{"compound": "siloxane-terminated α-quartz SiO2(0001)", "system": "band of the symmetric N-C stretch of CH3 bonded to N (mixed with the rock of CH3 bonded to N; Si-N stretch of N bonded to two C and Si; one mode per cell) at the reacting site after the step SiMe3(NMe2) → SiMe3* + NMe2*, 1.4 nm² per periodic cell", "method": "r2SCAN+rVV10", "remark": "the product may have lower forms", "d_avg of the bonds involved in the stretching mode [angstrom]": 1.456, "bond-projected interatomic force constant in Cartesian coordinates [eV/Å²]": 19.9, "contrib. of named motion to band [%]": 51}